Simulation summary

Within ωB97M-V//ωB97X-D3(BJ), the gas-phase dissociation MoCpCl2⁻ → MoCpCl⁻ + Cl (remark: not checked against measurements) is found to have a dissociation energy at 0 K of 4.76 eV.